Simulation summary

crystal & symmetry & functional & remark & bulk modulus K [GPa] & observed \\
\hline
WMoN2 & P3m1 & PET-OMAD-S (machine-learned potential) & - & 273 & - \\
Pt$_{4}$AlTlP$_{3}$I$_{3}$ & P3m1 & PET-OMAD-S (machine-learned potential) & - & 60 & - \\
W$_{2}$CSi & P$\bar{6}$m2 & PET-MAD-S 1.6 (machine-learned potential) & - & 278 & - \\
CoAl6 & C2/m & EAM (force field) & - & 84 & - \\
Al$_{6}$P$_{4}$SbAs & Cm & GFN1-xTB (tight binding) & - & 70 & - \\
CsCl-type TaMo & - & optB88-vdW & - & 233 & - \\
Ga6PN5 & P31m & PET-OMat-S (machine-learned potential) & - & 142 & - \\
ZnCd$_{2}$Hg$_{3}$S$_{3}$Te$_{3}$ & Cm & Stillinger-Weber (force field) & - & 58 & - \\
TiIrSi$_{2}$ & Pmn2$_{1}$ & PET-OMat-S (machine-learned potential) & - & 175 & - \\
ZrTa$_{3}$C$_{4}$ & P2$_{1}$/m & MACE-MPA-0 (machine-learned potential) & - & 355 & - \\
SnSiGe$_{2}$O$_{8}$ & Immm & DFT-PBEsol & - & 222 & - \\
InGaPAs & Pmn2$_{1}$ & SevenNet-0 (machine-learned potential) & - & 56 & - \\
AuCuSn$_{2}$ & Imm2 & PET-OMat-S (machine-learned potential) & - & 75 & - \\
Au & Fm-3m & EAM (force field) & - & 146 & bulk modulus = 167 GPa (fcc, commercial purity) \\
MgAl2Se4 & Fd-3m & DFT-PBEsol & - & 69 & - \\
Se5S & C2 & MACE-MPA-0+D3(BJ) (machine-learned potential) & doubtful: it relaxed to a cell whose proportions differ from the given one's by over 8% & 19 & - \\
Cu$_{3}$AgSO & R3m & MACE-MPA-0 (machine-learned potential) & doubtful: it relaxed to a cell whose proportions differ from the given one's by over 8% & 45 & - \\
copper aluminum ditelluride & R$\bar{3}$m & SevenNet-l3i5 (machine-learned potential) & - & 59 & - \\
MgCd$_{3}$Pb$_{2}$O$_{8}$ & R$\bar{3}$m & MACE-MPA-0 (machine-learned potential) & - & 114 & - \\
Zn$_{3}$Ga$_{2}$GeO$_{8}$ & Cm & SevenNet-0 (machine-learned potential) & - & 159 & - \\
TiAg$_{3}$ & Imm2 & EAM (force field) & - & 110 & - \\
LaCo$_{4}$Ni & Cmmm & MACE-MPA-0 (machine-learned potential) & - & 126 & - \\
HfZrGeSiO$_{8}$ & I$\bar{4}$ & MACE-MPA-0 (machine-learned potential) & - & 216 & - \\
YMn6Sn5Ge & P-6m2 & MACE-MPA-0 (machine-learned potential) & - & 70 & - \\
MoRu$_{2}$Al & Fm$\bar{3}$m & DFT-PBEsol & - & 264 & - \\
W$_{2}$P$_{3}$N & Cm & PET-OMat-S (machine-learned potential) & - & 172 & - \\
ScTaGaAl & Pmm2 & DFT-PBEsol & - & 119 & - \\
KRbNiO$_{2}$ & Cmcm & SevenNet-0+D3(BJ) (machine-learned potential) & - & 29 & - \\
Hf$_{6}$NbVN$_{8}$ & P2/m & MACE-MPA-0 (machine-learned potential) & - & 262 & - \\
TiTaCo$_{2}$Si$_{2}$ & Pmn2$_{1}$ & MACE-MPA-0 (machine-learned potential) & - & 222 & - \\
wurtzite silicon carbide & - & DFT-PBEsol & - & 222 & SiC (phase not stated): bulk modulus = 211 GPa \\
W$_{2}$NbMoGe$_{2}$Si$_{6}$ & Pm & PET-MAD-S 1.6 (machine-learned potential) & - & 178 & - \\